Simulation summary

dried amorphous SiO2, with strained, exposed Si and 1.4 free OH per nm², C atom (in C4H10Al; bonded to 3 H and C; one of 2 alike) of reacted AlEt3 (split into C4H10Al (on O) and C2H5 (on Si)), coverage 0.69 per nm² by PBEsol ΔSCF on r2SCAN+rVV10 geometries (remark: its lab check passed, but had no case like this; one small patch, and a learned potential made the glass; the surface is metastable, as it has a lower form; other products may be lower) → core-level C 1s binding energy (from the vacuum level of the adsorbate-free surface, calibrated to one measured line) 290.08 eV
pristine ruthenium (0001) substrate, C atom (bonded to 2 H, N and C; C-N 1.45 Å, C-C 1.53 Å) of intact adsorbed Hf(NEtMe)4, coverage 0.63 per nm² by RPBE ΔSCF on r2SCAN+rVV10 geometries (remark: its lab check passed, but had no case like this; the hole is probably overscreened in this small cell; a charge-transfer final state, so the main line may lie higher) → core-level C 1s binding energy (from the Fermi level, calibrated to one measured line) 286.09 eV